- a regular Ga-O bond near the interface of amorphous SiO2 on β-Ga2O3(-201), 0.0 Å into the β-Ga2O3 from interface 1, total charge 0, reaction: Ga-O + NH3 → Ga-NH2 + H-O: r2SCAN+rVV10 + transition-state theory with a kT/h prefactor (remark: one path at one site in one model; not checked against measurements) base-10 logarithm of the zero-point-corrected forward rate in s⁻¹ at 125 °C 4.2, base-10 logarithm of the zero-point-corrected forward rate in s⁻¹ at 400 °C 8.0, log10 of the ZPE-corrected reverse rate constant in s⁻¹ at 125 °C 8.4, log10 of the ZPE-corrected reverse rate constant in s⁻¹ at 400 °C 10.5
- regular Si-N bond near the interface of nitrided SiO2 on Si(110), 0.2 Å into the amorphous SiO2 from interface 1, total charge 0, reaction: Si-N + H2 → Si-H + H-N: r2SCAN + transition-state theory with a kT/h prefactor (remark: one path at one site in one model; may include a change elsewhere in the stack; not checked against measurements) base-10 logarithm of the zero-point-corrected forward rate in s⁻¹ at 125 °C 0.2, base-10 logarithm of the zero-point-corrected forward rate in s⁻¹ at 400 °C 5.6, log10 of the ZPE-corrected reverse rate constant in s⁻¹ at 125 °C -8.6, log10 of the ZPE-corrected reverse rate constant in s⁻¹ at 400 °C 0.4
- germanium dangling bond back-bonded to three germanium atoms near the interface of GeO2 with Ge(001), 0.9 Å into the Ge from interface 1, total charge 0, reaction: Ge-F + H2O → Ge-OH + HF: HSE06 + transition-state theory with a kT/h prefactor (remark: one path at one site in one model; an end point may not be fully relaxed; HSE06 and r2SCAN have different tops; not checked against measurements) base-10 logarithm of the zero-point-corrected forward rate in s⁻¹ at 125 °C 4.7, base-10 logarithm of the zero-point-corrected forward rate in s⁻¹ at 400 °C 8.3, log10 of the ZPE-corrected reverse rate constant in s⁻¹ at 125 °C 5.5, log10 of the ZPE-corrected reverse rate constant in s⁻¹ at 400 °C 8.8
- SiO2-covered Si(110) capped with HfO2, Si dangling bond (backed by three Si, a centre of the Pb family) near the interface, 0.6 Å into the Si from interface 4, the lower (110) face of Si against SiO2, total charge 0, reaction: Si• + H2 → Si-H + H: HSE06 + transition-state theory with a kT/h prefactor (remark: one path at one site in one model; the released atom ends up bonded, not free; this method missed its lab check) base-10 logarithm of the zero-point-corrected forward rate in s⁻¹ at 125 °C 2.1, base-10 logarithm of the zero-point-corrected forward rate in s⁻¹ at 400 °C 6.7, log10 of the ZPE-corrected reverse rate constant in s⁻¹ at 125 °C 2.9, log10 of the ZPE-corrected reverse rate constant in s⁻¹ at 400 °C 7.2
- germanium dangling bond back-bonded to three germanium atoms near the interface of HfO2 with Ge(001), 0.7 Å into the Ge from interface 2, the lower (001) face of Ge against HfO2, total charge 0, reaction: Ge-H → bare Ge + H in a nearby bond: HSE06 + transition-state theory with a kT/h prefactor (remark: one path at one site in one model; not checked against measurements) base-10 logarithm of the zero-point-corrected forward rate in s⁻¹ at 125 °C -9.8, base-10 logarithm of the zero-point-corrected forward rate in s⁻¹ at 400 °C -0.3, log10 of the ZPE-corrected reverse rate constant in s⁻¹ at 125 °C 7.1, log10 of the ZPE-corrected reverse rate constant in s⁻¹ at 400 °C 9.7
- O vacancy near the interface of SiO2 on Si0.75Ge0.25(001) strained to Si, 2.0 Å into the amorphous SiO2 from interface 1, total charge 0, reaction: Si-Si + NH3 → Si-NH2 + H-Si: r2SCAN+rVV10 + transition-state theory with a kT/h prefactor (remark: one path at one site in one model; an end point may not be fully relaxed; may include a change elsewhere in the stack; more than one step, with one saddle converged; not checked against measurements) base-10 logarithm of the zero-point-corrected forward rate in s⁻¹ at 125 °C 2.2, base-10 logarithm of the zero-point-corrected forward rate in s⁻¹ at 400 °C 6.8
- O vacancy near the interface of SiO2 on the polar faces of GaN, 3.0 Å into the amorphous SiO2 from interface 1, the Ga face, (0001), of GaN against SiO2, total charge 0, reaction: Si-Si + H2O → Si-OH + H-Si: r2SCAN+rVV10 + transition-state theory with a kT/h prefactor (remark: one path at one site in one model; may include a change elsewhere in the stack; not checked against measurements) base-10 logarithm of the zero-point-corrected forward rate in s⁻¹ at 125 °C 2.1, base-10 logarithm of the zero-point-corrected forward rate in s⁻¹ at 400 °C 6.8, log10 of the ZPE-corrected reverse rate constant in s⁻¹ at 125 °C -8.6, log10 of the ZPE-corrected reverse rate constant in s⁻¹ at 400 °C 0.4
- N DB with two Ga back bonds and one Al back bond near the Si3N4/Al0.25Ga0.75N interfaces on the polar faces, 1.0 Å into the Al0.25Ga0.75N from interface 2, the N face, (000-1), of Al0.25Ga0.75N against Si3N4, total charge 0, reaction: N-H → bare N + H on a nearby anion: HSE06 + transition-state theory with a kT/h prefactor (remark: one path at one site in one model; the bonds that change differ from those named; not checked against measurements) base-10 logarithm of the zero-point-corrected forward rate in s⁻¹ at 125 °C 5.7, base-10 logarithm of the zero-point-corrected forward rate in s⁻¹ at 400 °C 8.8, log10 of the ZPE-corrected reverse rate constant in s⁻¹ at 125 °C -0.9, log10 of the ZPE-corrected reverse rate constant in s⁻¹ at 400 °C 5.0
- interface-adjacent O vacancy for o-Hf0.5Zr0.5O2(100) on a-Al2O3, 5.1 Å into the amorphous Al2O3 from interface 1, total charge +1, reaction: H in the O vacancy → the vacancy + H on a nearby anion: HISS + transition-state theory with a kT/h prefactor (remark: one path at one site in one model; an end point may not be fully relaxed; not checked against measurements) base-10 logarithm of the zero-point-corrected forward rate in s⁻¹ at 125 °C -29.1, base-10 logarithm of the zero-point-corrected forward rate in s⁻¹ at 400 °C -11.7
- an O vacancy near the interface of amorphous Al2O3 on monolayer MoS2, 3.7 Å into the amorphous Al2O3 from interface 1, total charge +1, reaction: H in the O vacancy → the vacancy + H on a nearby anion: HSE06+D3(BJ) + transition-state theory with a kT/h prefactor (remark: one path at one site in one model; not checked against measurements) base-10 logarithm of the zero-point-corrected forward rate in s⁻¹ at 125 °C -25.5, base-10 logarithm of the zero-point-corrected forward rate in s⁻¹ at 400 °C -9.6, log10 of the ZPE-corrected reverse rate constant in s⁻¹ at 125 °C 11.0, log10 of the ZPE-corrected reverse rate constant in s⁻¹ at 400 °C 12.0
- O vacancy near the Al2O3/As-terminated GaAs(001) interface, 2.2 Å into the amorphous Al2O3 from interface 1, the upper As-terminated (001) face of GaAs against Al2O3, total charge +1, reaction: H in the O vacancy → the vacancy + H on a nearby anion: HSE06 + transition-state theory with a kT/h prefactor (remark: one path at one site in one model; an end point may not be fully relaxed; more than one step, with one saddle converged; not checked against measurements) base-10 logarithm of the zero-point-corrected forward rate in s⁻¹ at 125 °C -10.7, base-10 logarithm of the zero-point-corrected forward rate in s⁻¹ at 400 °C -0.8, log10 of the ZPE-corrected reverse rate constant in s⁻¹ at 125 °C 9.8, log10 of the ZPE-corrected reverse rate constant in s⁻¹ at 400 °C 11.3
- N vacancy near the interface of SiO2 on the polar faces of Al0.25Ga0.75N, 3.9 Å into the Al0.25Ga0.75N from interface 1, the metal face, (0001), of Al0.25Ga0.75N against SiO2, total charge +2, reaction: H in the N vacancy → the vacancy + H on a nearby anion: HSE06 + transition-state theory with a kT/h prefactor (remark: one path at one site in one model; not checked against measurements) base-10 logarithm of the zero-point-corrected forward rate in s⁻¹ at 125 °C -13.8, base-10 logarithm of the zero-point-corrected forward rate in s⁻¹ at 400 °C -2.7